lanthanum palladium oxide LaPd2O4 (I4_1/a, No. 88), (100) surface plane | r²SCAN | work function 5.68 eV
SmTi4N6 (Cmcm) | r²SCAN, from the Fermi surface | mean plasma frequency 2.52 eV
titanium telluride Ti5Te4 (I4/m, No. 87) | PBEsol | bulk modulus 78 GPa
stannite Ag2CdGeSe4 | HSE06 | computed band gap 0.85 eV
yttrium palladium oxide YPd2O4 (I4_1/a, No. 88) | Meep, on r²SCAN | contrast of the mask's dense lines 100 % | mask's difference in best focus between two pitches 8.7 nm
A15 V3Si (Pm-3n) | PBEsol | density 5.98 g/cm³ | energy above competing phases -32 meV/atom | states at Fermi level 1.85 per eV per atom [lab value: density = 5.74 g/cm³ (specific gravity)]
CuCdAuSiTe4 (I-4, No. 82) | r²SCAN | electron-phonon coupling λ with 0.1 holes per atom in r2SCAN 0.51 | logarithmic mean energy of the phonons that couple with 0.1 holes per atom in r2SCAN 6.9 meV | superconducting temperature by anisotropic theory with 0.1 holes per atom in r2SCAN 0.9 K | superconducting temperature with 0.1 holes per atom in r2SCAN 0.8 K
potassium tungstate (C2/m, No. 12), (20-1) surface plane | r²SCAN+U | surface energy 0.25 J/m²